Calculated properties

At the r²SCAN on r²SCAN+rVV10 geometries level, an O atom (in C6H13O3V; bonded to C and V) of the adsorbed product of the step O-VO(OiPr)2* + H → O-VO(OiPr)(OCMe2)* + H2 (earlier: VO(OiPr)3 binds at O-H and loses OiPr as iPrOH) on α-cristobalite SiO2(101) surface with 4.9 single silanol groups per nm² (θ = 0.61 nm⁻²) (remark: the product may have lower forms; less sure, as electrons probably drifted into a level that the hole pulls down) shows an atoms-in-molecules (AIM) charge on O with the core vacancy present and its charge counted of -0.73 e and a Bader electrons gained by the adsorbate upon core-hole creation (overestimates the charge transfer) of 0.20. At the r2SCAN level, the Nb_Hf–N_i complex in monoclinic hafnia (q = 0, 3-fold coordinated O site, host O–Hf bond lengths 2.04–2.14 Å) shows a q_Bader(O) for one atom 2.9 Å from the defect center of -1.32 e, a q_Bader(Hf) for one atom 3.0 Å from the defect center of 2.61 e, a q_Bader(O) for one atom 3.2 Å from the defect center of -1.26 e, a q_Bader(O) for one atom 3.3 Å from the defect center of -1.29 e, an average Bader charge of 2 O atoms 3.4 Å from the defect center of -1.31 e and a q_Bader(Hf) for one atom 3.6 Å from the defect center of 2.66 e. At the r²SCAN on r²SCAN+rVV10 geometries level, a surface O atom (bonded to Ti, and to Zr of the adsorbate; accepting an H bond from O; 0.1 Å above the adsorbate-free surface's top heavy atom) beside reacted ZrCp(NMe2)3 (turned into C11H24N3Zr (with H from the slab, on O)) on hydroxylated anatase TiO2(001) at a terminal OH coverage of 4.7 nm⁻² (θ = 0.78 nm⁻²) (remark: the real surface's full reconstruction is left out; other products may be lower) shows a ground-state Bader charge of O of -1.14 e and an atoms-in-molecules (AIM) charge on O with the core vacancy present and its charge counted of -0.73 e.